| formula | symmetry | system | method | remark | result |
|---|---|---|---|---|---|
| Pb/1T-PtS₂ monolayer with one upper-face S monovacancy (one Pb atom, no substrate) | - | adsorbed state for incidence from below | r2SCAN+rVV10 | this method missed its lab check | height relative to the layer mid-plane (negative below) -2.79 Å |
| α-Al₂O₃ | R3̄c | pair made of Ge on the Al site and Zr on the Al site (GeAl–ZrAl), charge +1, spin 1/2, about C3 symmetry, nucleus: O with 4 Al at 1.86 to 1.98 Å, 4.89 Å from the atom with the most spin, mean of 3 alike | r2SCAN on HSE06 geometries | this charge is never the stable one | ¹⁷O nuclear quadrupole coupling e²Qq/h 2.79 MHz; net spin within the atom's Voronoi cell 0.005 electrons |
| H_i near the interface between amorphous SiO₂ and β-Ga₂O₃(2̄01) | - | within amorphous SiO₂, 1.5 Å off interface 2, attached to 1 O in charge state q = +1, to 1 Ga in charge state q = -1 | HSE06 | one site in one model; the H stays a proton, with its electrons on the stack's own atoms; this method missed its lab check | U_eff (q = 0) -1.67 eV |
| polar orthorhombic (Pca21) HfO2 with N on 3.12% of the anion sites and compensating vacancies on 1.56% of the O sites | - | clamped to the polar phase's (111) plane at 0% biaxial strain, in its own lowest orientation, Hf32O61N2 cell | LDA | not checked against measurements | shortest pseudocubic lattice parameter 4.979 Å; intermediate pseudocubic lattice constant 5.014 Å; longest edge of the pseudocubic cell 5.189 Å |
| SiH₃F* → SiH₃* + F* on Si/Ti-terminated Ti₅Si₃(0001) | - | - | r2SCAN+rVV10//rev-vdW-DF2 | not checked against measurements; run without spin, with rev-vdW-DF2's change with spin added; the program warned about an electronic state | energy of reaction with all species adsorbed separately -1.09 eV |
| β-Si3N4 | P63/m | B on Si's site next to Si on N's site, on the N site with 3 Si neighbours at a mean 1.73 Å, net spin 1 μB at charge +1 and 0 μB at charge 0 | r2SCAN | the same atoms are lower as another defect; from an extrapolated curve; such barriers missed their lab check, and real ones can be far lower | classical barrier for electron capture at charge state +1 (configuration-coordinate diagram) 2.08 eV |
| SiH2I2 adsorbed on Si-terminated MnP-type RhSi(011) (axes b < a < c) precovered with 4.4 CH2CHCH2 per nm² | - | 1.58 nm² cell | optB88-vdW//rev-vdW-DF2 | the same calculation in rev-vdW-DF2 missed its lab check on clean surfaces | E_ads (negative if bound) -0.64 eV |
| reaction 3 W(s) + AlH3(N(CH3)3)(g) → AlN(s) + 3 WC(s) + 6 H2(g) | - | - | r2SCAN+rVV10//rev-vdW-DF2 | this method missed its lab check, putting depositions too far uphill | ZPE-uncorrected reaction energy (electronic energies only) -3.03 eV; free energy of reaction, ΔG_r, at 200 °C and a partial pressure of 1 bar for each gas -6.58 eV; free energy of reaction, ΔG_r, at 300 °C and a partial pressure of 1 bar for each gas -7.10 eV; free energy of reaction, ΔG_r, at 400 °C and a partial pressure of 1 bar for each gas -7.63 eV |
| molybdenum at the coincidence-lattice interface of rhodium (111) with the nitrogen-terminated (0001) face of WC-type TaN | - | area per solute 1.00 nm², supercell with 16:13 surface cells, rotation angle 13.9°, in-plane strains in TaN of 1.5% and 1.5% | PBEsol | not checked against measurements; an idealized interface, with no sites tried inside the TaN | min E_seg vs. substitutional solute in bulk Rh (E_seg < 0: segregation favored) -0.44 eV |
| Si₂H₆ on Cl/Rh(211) at an Cl precoverage of 5.6 atoms/nm² | - | in-plane cell area 1.07 nm² | RPBE//rev-vdW-DF2 | the same calculation in rev-vdW-DF2 missed its lab check on clean surfaces; an adsorbed state may be short-lived; only a state on top of the layer, and a chemisorbed one may have been missed; it may split as it lands | E_ads (negative if bound) 0.22 eV |
| hydroxylated rutile SnO2(110), with 4.7 terminal OH and 4.7 bridging OH per nm² | - | C atom (in CHO2; bonded to H and 2 O) of the adsorbed product of the step OH* + HCOOH → O2CH* + H2O, coverage 0.78 per nm² | r2SCAN ΔSCF on r2SCAN+rVV10 geometries | its lab check passed, but had no case like this; the product may have lower forms; less sure, as electrons probably drifted into a level that the hole pulls down | C 1s core-level binding energy (CLBE, from the surface's pre-adsorption vacuum level, aligned to one measured peak) 294.00 eV |
| amorphous In-Ga-Zn oxide (In:Ga:Zn = 3:1:1) | - | 11 non-hydroxyl O atoms (those within 4 Å of the defect) at interstitial H (charge +1; as a hydroxyl; nearest metals Zn at 2.3 Å, Zn at 2.5 Å, In at 2.6 Å, In at 2.8 Å and In at 2.8 Å) | r2SCAN | not checked against measurements; a learned potential made the glass; includes a lasting rearrangement of the glass; without the cell's charged background, about 0.2 eV higher per unit of positive charge | mean O 1s binding energy shift in the initial-state approximation, relative to the same atoms without the defect -0.02 eV |